DFT results

crystal & space group & system & functional & remark & result \\
\hline
gaseous AsEt⁺ & - & doublet, cation of: ethylarsenic & ωB97X-D3(BJ) & - & distance from central As to ligand C 1.868 Å \\
amorphous oxide with a metal composition of In:Ga:Zn = 1:1:2 & - & O atom (bonded to 2 In and 2 Zn; 3.18 Å from the defect) at interstitial H (charge +1; as a hydroxyl; nearest metals Zn at 2.2 Å, Zn at 2.4 Å, Zn at 2.5 Å, Ga at 2.5 Å and In at 2.7 Å) & DFT (r2SCAN) & not checked against measurements; a learned potential made the glass; without the cell's charged background, about 0.2 eV higher per unit of positive charge; with the core hole its sign may differ & O 1s XPS binding energy shift (initial-state approximation) referenced to the mean of all O sites in the defect-free film 0.27 eV; initial-state O 1s core-level shift (CLS) from the same atom's binding energy in the pristine structure 0.14 eV \\
amorphous oxide with a metal composition of In:Ga:Zn = 2:3:1 & - & In atom (neighbours O at 2.08, 2.09, 2.10 and 2.18 Å; nearest metal Ga at 2.96 Å; 1.67 Å from the defect) with the most spin in its sphere at an O vacancy holding one H (charge 0; as H on metal; the missing O was bonded to 2 In and 2 Ga; nearest metals In at 1.7 Å, Zn at 1.8 Å, Ga at 2.2 Å, Ga at 3.2 Å and Ga at 3.6 Å) & LAK on r2SCAN geometries & a learned potential made the glass; it may ionize in a larger cell; this form is never the stable one in HSE06 & s-like net spin within the atom's PAW radius 0.056 electrons; p-orbital spin population in the atom's PAW sphere 0.065 electrons; d-orbital spin population in the atom's PAW sphere 0.017 electrons \\
non-crystalline SiCN hydrogenated to 21 at.% H (cell formula Si$_{46}$N$_{32}$C$_{26}$H$_{28}$) & - & one Ar atom, site: bottleneck of one cell, ring atoms: 6 Si, 3 C, 3 N, center to nearest atom of undisturbed glass: 0.64 Å, closest contact: Ar–H 2.30 Å & r2SCAN+rVV10 & the glass is a bond-switching model; bonds of the glass change & diffusion jump length λ 4.5 Å; maximum displacement of any glass atom between the initial and final states of the hop 1.2 Å; ΔE‡ for that one hop from the shallower to the deeper site (coarser settings) 2.17 eV; single-hop migration barrier from the deeper site (coarser settings) 2.65 eV \\
a-InGaZnO$_{4}$ with an OH site density of 6.9 sites/nm² & - & reaction O-H* + Ru(EtCp)2 → O-Ru(EtCp)* + EtCpH (Ru(EtCp)2 = bis(ethylcyclopentadienyl)ruthenium) at a full inhibitor layer of (dimethylamino)trimethylsilane (bound by SiMe3(NMe2) + H* → SiC3H9* + C2H7N; 3.4 per nm²), less one molecule per cell,, supercell area of 1.16 nm² & rev-vdW-DF2//r2SCAN+rVV10 & not checked against measurements; one patch of a glass that a learned potential made; the slab has a lower form & transition-state energy relative to the separated reactants 3.53 eV; ΔE‡ (from the adsorbed state) 4.21 eV; E$_{TS}$(inhibited) − E$_{TS}$(uninhibited), each at its best site 2.82 eV; reaction energy with the products still adsorbed, referenced to the separated reactants 2.25 eV; net reaction energy with reactants and products at infinite separation 2.41 eV \\
zinc-blende SiGe & F-43m & vacancy of Si, an ordered alloy, charge -3, spin 1/2, about C2v symmetry, nucleus: Ge with 4 Si at 2.40 to 2.41 Å, 4.16 Å from the atom with the most spin, mean of 4 alike & DD-PBE0 on HSE06 geometries & the isotropic part lacks core polarization & isotropic ⁷³Ge hyperfine constant -6.20 MHz; anisotropic ⁷³Ge hyperfine coupling constant b (A∥ = a + 2b) -0.99 MHz \\
silver (111) surface, bare before adsorption, with 1.2 × 10¹⁴ I atoms/cm² adsorbed & - & cell area 0.86 nm² & r2SCAN+rVV10 & this method missed its lab check on level shifts & E$_{vac}$ − E$_{F}$ 4.69 eV; work-function difference, modified minus unmodified surface 0.19 eV \\
bixbyite In$_{2}$O$_{3}$ & - & Ta$_\text{In}$, Wyckoff 24d, CN = 6 (O), d$_{avg}$ = 2.19 Å, optimal growth conditions for incorporation, μ_Ta = μ_Ta(element) + (-3.48 eV), μ_In = μ_In(element) + (-0.02 eV) & r2SCAN with HSE06 band edges & not checked against measurements & energy of formation for net charge +2 with the electron chemical potential at the VBM -5.49 eV; ΔH$_{f}$ (E$_{F}$ = E$_{VBM}$ + E$_{g}$/2) -2.89 eV \\
amorphous oxide with a metal composition of In:Ga:Zn = 1:3:2 & - & O atom (bonded to 2 Ga and 1 Zn; 2.53 Å from the defect) at an O vacancy holding one H (charge -1; as H on metal; the missing O was bonded to 3 Ga; nearest metals Ga at 1.6 Å, Ga at 1.8 Å, Ga at 2.1 Å, Ga at 3.4 Å and Ga at 3.6 Å) & HSE06 on r2SCAN geometries & such values missed their lab check; a learned potential made the glass; metals trap two of the electrons, and in HSE06 such forms are almost never as stable as charge +1 & C_Q (e²qQ/h) of ¹⁷O 6.39 MHz \\
Si$_{2}$* → 2 Si* on the Al-terminated (100) surface of RuAl & - & - & harmonic transition-state theory on rev-vdW-DF2 & this method missed its lab check on barriers & log10 k$_{fwd}$ (s⁻¹) at 200 °C 3.5; log10 k$_{fwd}$ (s⁻¹) at 300 °C 5.0; log10 k$_{fwd}$ (s⁻¹) at 400 °C 6.1; common logarithm of the rate constant of the back reaction in s⁻¹ per site, at 300 °C and unit coverages 6.3 \\
an O vacancy with added H near the interface of amorphous Al2O3 on amorphous InGa3Zn2O8 & - & 0.4 Å into the amorphous Al2O3 from interface 2 & DFT (r2SCAN) & one site in one model; includes a wider rearrangement of the stack; a lower structure may be missing; the passivant doesn't stay bonded at the defect; not checked against measurements & passivation reaction energy referenced to H$_{2}$ molecules, with the Fermi level at mid-gap of amorphous InGa$_{3}$Zn$_{2}$O$_{8}$ (negative = exothermic) -1.19 eV \\
AlN & - & V$_\text{Al}$–V$_\text{N}$, charge state 0 & DFT (r2SCAN) & such values missed their lab check, which had only other elements & Al 2p ΔBE (initial state, defective minus perfect crystal, 2-atom average at 2.7 Å from the defect center) 1.06 eV; initial-state Al 2p core-level shift ΔE$_{B}$ with respect to the perfect crystal for the atom at 2.9 Å from the defect centre -0.39 eV; initial-state Al 2p core-level shift ΔE$_{B}$ with respect to the perfect crystal for the atom at 3.0 Å from the defect centre 0.72 eV; Al 2p ΔBE (initial state, defective minus perfect crystal, 2-atom average at 3.2 Å from the defect center) -0.65 eV; Al 2p ΔBE (initial state, defective minus perfect crystal, 2-atom average at 3.6 Å from the defect center) -0.65 eV; Al 2p ΔBE (initial state, defective minus perfect crystal, 2-atom average at 3.9 Å from the defect center) -0.76 eV \\